Simulation summary

- Si₄GeC₃ (P-43m), point defect v_Ge[0], 32-atom supercell, referenced to the pure elements: PBEsol (remark: doubtful: it includes the strain energy of another functional's geometry) E_form 1.54 eV
- Ga₂TeSe (P-6m2), point defect Se_Te[0], 32-atom supercell, referenced to the pure elements: LDA (remark: doubtful: it includes the strain energy of another functional's geometry) E_form -0.50 eV
- CdSnSi₂O₆ (C2/c), point defect Si_Cd[0], 40-atom supercell, referenced to the pure elements: PBEsol E_form 0.62 eV
- Ba2ZrSnO6 (P4/mmm), neutral Sn vacancy, 40-atom cell, from the pure elements: PET-OMat-S (machine-learned potential) E_form 10.66 eV
- InGaPAs (R3m), point defect Gaᵢ[0], 28-atom supercell, referenced to the pure elements: LDA (remark: doubtful) E_form 2.38 eV
- carbon (R-3m), point defect Cᵢ[0], 36-atom supercell, referenced to the pure elements: LDA E_form 8.56 eV
- GaAl₂N₃ (P3m1), point defect v_N[0] (next to 1 Al and 3 Ga), 24-atom supercell, referenced to the pure elements: PBE (remark: doubtful: it includes the strain energy of another functional's geometry) E_form 3.42 eV
- W₃MoS₈ (Pmm2), point defect S_W[0] (site 2 of 3), 24-atom supercell, referenced to the pure elements: PBEsol (remark: doubtful: it includes the strain energy of another functional's geometry) E_form 5.79 eV
- Al₂PAs (Pmn2₁), point defect v_Al[0] (next to 3 As and 1 P), 32-atom supercell, referenced to the pure elements: PBEsol E_form 4.40 eV
- Au₃AgIn (P3m1), point defect v_Au[0] (next to 2 Ag, 6 Au and 3 In), 30-atom supercell, referenced to the pure elements: r2SCAN+rVV10 (remark: doubtful: it includes the strain energy of another functional's geometry) E_form 0.85 eV
- TiSnSe₄ (P-3m1), point defect Ti_Sn[0], 24-atom supercell, referenced to the pure elements: SevenNet-l3i5 (machine-learned potential) (remark: doubtful: it includes the strain energy of another functional's geometry) E_form -2.73 eV
- Ti₂NbCN₂ (P3m1), point defect v_C[0], 24-atom supercell, referenced to the pure elements: r2SCAN E_form 1.28 eV
- Ba₃ZrSn₂O₉ (P4/mmm), point defect Zr_Sn[0], 30-atom supercell, referenced to the pure elements: PET-OMat-S (machine-learned potential) E_form -5.74 eV
- In₅P₄As (Cm), point defect Cuᵢ[0], 30-atom supercell, referenced to the pure elements: SevenNet-l3i5 (machine-learned potential) E_form 1.01 eV
- MgSnAs2 (R3m), neutral H interstitial, 28-atom cell, from the pure elements: PET-MAD-S 1.6 (machine-learned potential) E_form 0.40 eV
- MnZn₃ (P4/mmm), point defect v_Mn[0], in the zinc-rich limit, using a cell of 32 atoms: PET-OMat-S (machine-learned potential) (remark: doubtful) E_form 0.49 eV
- TiVSi₄ (P2/c), point defect Va_Ti[0], 24-atom supercell, referenced to the pure elements: PET-OMat-S (machine-learned potential) E_form 3.68 eV
- Bi2Sb2Se3Te3, neutral Se vacancy (site 2 of 3) in a sheet, 20-atom cell, from the pure elements: PET-MAD-S 1.6+D3(BJ) (machine-learned potential) E_form 1.61 eV
- Se (P3121), neutral O interstitial, 27-atom cell, from the pure elements: LDA (remark: doubtful: it includes the strain energy of another functional's geometry) E_form 0.00 eV
- TiWAl₆ (P4/mmm), point defect v_Ti[0], 32-atom supercell, referenced to the pure elements: PBE E_form 2.70 eV
- β-bismuth(III) arsenate, point defect Cuᵢ[0], 24-atom supercell, referenced to the pure elements: SevenNet-l3i5+D3(BJ) (machine-learned potential) E_form 2.86 eV
- pyrochlore lanthanum stannate, point defect v_O[0] (next to 4 La), 44-atom supercell, referenced to the pure elements: PBE (remark: doubtful: it includes the strain energy of another functional's geometry) E_form 7.09 eV
- magnesium scandium sulfide (Fd-3m), point defect v_Mg[0], 28-atom supercell, referenced to the pure elements: r2SCAN E_form 6.04 eV
- CuAu-I ordered InGaAs2 (P-4m2), neutral In-on-Ga antisite, 32-atom cell, from the pure elements: LDA (remark: doubtful: it includes the strain energy of another functional's geometry) E_form -0.10 eV
- HfTiN₂ (P4/mmm), point defect v_Ti[0], 32-atom supercell, referenced to the pure elements: PET-OMAD-S (machine-learned potential) E_form 2.73 eV
- Sn₂S₃Se (Imm2), point defect v_Se[0], 24-atom supercell, referenced to the pure elements: PBE E_form 1.13 eV
- WRu3O8 (Pmmm), neutral O vacancy (site 2 of 4), 24-atom cell, from the pure elements: PBEsol (remark: doubtful: the cells may differ in a second way, such as a distortion that only some of them made, so their differences needn't come from the stated change) E_form 3.70 eV
- CrPb2O5 (C2/m), neutral Pb vacancy (3-fold site), 32-atom cell, from the pure elements: PBE E_form 3.82 eV
- fluorite-type cobalt disilicide (Fm-3m), point defect Nᵢ[0], in the cobalt-rich limit, using a cell of 24 atoms: PBE (remark: doubtful: it includes the strain energy of another functional's geometry) E_form 1.80 eV
- NaPt₂Se₃ (P6₃mc), point defect v_Se[0] (site 1 of 2), 24-atom supercell, referenced to the pure elements: PBEsol E_form 2.73 eV
- SnSi₂Ge₃ (P3m1), point defect v_Ge[0] (next to 1 Si and 3 Sn), 24-atom supercell, referenced to the pure elements: PBEsol E_form 1.28 eV
- VNbS₄ (P-6m2), point defect Va_Nb[0], 24-atom supercell, referenced to the pure elements: PBE+D3(BJ) E_form 5.77 eV